First-principles data

InGaBAlP4 (Pm, #6)
functional: HSE06
calculated band gap: 1.24 eV

ordered Ga0.5Al0.5N (R-3m, #166), at 4.5 GPa
functional: TPSSh
calculated band gap: 3.54 eV

La3Fe6Si2Ge (C2/m, #12)
functional: r²SCAN+rVV10
calculated band gap: 0.00 eV

SnSi2 (I4_1/amd, #141), +0.8% (110) biaxial strain
functional: HSE06
calculated band gap: 0.60 eV

IrSF (P3m1, #156)
functional: HSE06
calculated band gap: 2.23 eV

HfTiGe (I4/mmm, #139)
functional: HSE06
calculated band gap: 0.00 eV

MoSi2-type Cr2Al, uniaxially strained by -2% along [100]
functional: HSE06
calculated band gap: 0.00 eV

ordered TiPdNiIn0.5Al0.5 (P-4m2, #115)
functional: optB88-vdW
calculated band gap: 0.00 eV

K2Cd2STe2 (C2/m, #12)
functional: N12-SX
calculated band gap: 2.38 eV

chalcopyrite magnesium germanium diphosphide
functional: rMS-RPBEl
calculated band gap: 1.80 eV
experiment: MgGeP2 (sphalerite, F-43m): band gap 2.0 eV

Li2RaGeSe4 (I-42m), -0.8% biaxial strain in the (001) plane
functional: LDA+SOC
calculated band gap: 1.38 eV

ZrPtPd2 (P4/mmm)
functional: LDA
calculated band gap: 0.00 eV